Simulation summary

[optB88-vdW] GaRu2Ni2Y4 (No. 8) (remark: doubtful: it includes the strain energy of another functional's geometry): Y4Ni4Ga–Y4Ru4Ga mixing energy (C2/m endmembers as reference) = -27.30 meV/atom